| formula | case | functional | result |
|---|---|---|---|
| HNEt2 adsorbed on Si(100)-(2×1), with one H on each dimer atom | coverage 0.85 per nm², intact | r²SCAN+rVV10 | closest-contact distance between adsorbate H and surface H atoms not bonded to each other 2.20 Å |
| SiHMe3 adsorbed on β-Si3N4(0001) with 6.0 F and 6.0 NH per nm² | coverage 0.67 per nm², intact | r²SCAN+rVV10 | closest-contact distance between adsorbate H and surface H atoms not bonded to each other 2.10 Å |
| bis(1,4-di-tert-butyl-1,4-diazabutadiene)cobalt adsorbed on hydroxylated α-Al2O3(0001), with 15.3 bridging OH per nm² | coverage 0.73 per nm², intact | r²SCAN+rVV10 | closest-contact distance between adsorbate H and surface H atoms not bonded to each other 1.97 Å; largest adsorption-induced change in Co-N bond length 0.010 Å |